Ba$_3$Ga$_2$Al$_3$ (space group P6$_3$/mmc, No. 194) | DFT-r2SCAN | phonon energy at 50% accumulation of the 77 K electrical resistivity 11 meV
K$_3$SiF$_7$ (space group P4/mbm, No. 127) | DFT-r2SCAN | high-frequency dielectric constant 1.93 | lattice contribution to the permittivity ε$_{latt}$ 5.56 | real part of the refractive index 1.39 | optical birefringence 0.007 | normal-incidence reflectivity from ε$_∞$ 0.027 | electronic polarizability 9.09 Å³ per formula unit
CoIn$_3$ (space group P4$_2$/mnm, No. 136), at T = 300 K | DFT-r2SCAN | median mean free path Λ of thermal energy carriers 26 nm | median heat-carrier speed 1.8 km/s | median lifetime of heat-carrying phonons 13 ps
In$_5$As$_3$S$_3$ (space group Pmm2, No. 25), at T = 300 K | r2SCAN+rVV10 | frequency below which phonons contribute 50% of κ$_L$ in 100 nm grains 43 1/cm | frequency below which phonons contribute 90% of κ$_L$ in 100 nm grains 106 1/cm
lead(II) oxide (PbO) (space group Pmn2$_1$, No. 31), at T = 300 K | r2SCAN+rVV10 | wavenumber below which vibrational modes carry 50% of the heat current 42 1/cm | wavenumber below which vibrational modes carry 90% of the heat current 206 1/cm
LuInO3 (space group P63cm) | DFT-r2SCAN | volume 13.5 Å3/atom
Cd$_2$Sn$_2$SbP$_3$ (space group C2, No. 5) | r2SCAN+SOC (remark: The undoped crystal's own electrons and holes change the coefficient by 10 μV/K or more up to 10¹⁸ per cm³ at 600 K and up to 10¹⁹ at 900 K, and the second set's often at heavier doping and lower temperature too. Those values, of which some even have their sign reversed, hang on the gap, and on giving electrons and holes the same relaxation time. r2SCAN usually makes a gap too narrow. HSE06 gives these bands a gap of 0.79 eV) | carrier concentration n = p in the undoped material at room temperature 3.3e+14 cm^-3 | carrier concentration n = p in the undoped material at 600 K 9.3e+16 cm^-3 | carrier concentration n = p in the undoped material at 900 K 9e+17 cm^-3
ZnWN$_2$ (space group P6$_3$/mmc, No. 194) | r2SCAN+SOC (remark: The undoped crystal's own electrons and holes change the coefficient by 10 μV/K or more up to 10¹⁸ per cm³ at 600 K and up to 10¹⁹ at 900 K, and the second set's often at heavier doping and lower temperature too. Those values, of which some even have their sign reversed, hang on the gap, and on giving electrons and holes the same relaxation time. r2SCAN usually makes a gap too narrow. HSE06 gives these bands a gap of 0.95 eV) | Seebeck coefficient S (undoped, DOS scattering, 300 K) 411 μV/K | Seebeck coefficient S (undoped, DOS scattering, 600 K) 231 μV/K | Seebeck coefficient S (undoped, DOS scattering, 900 K) 173 μV/K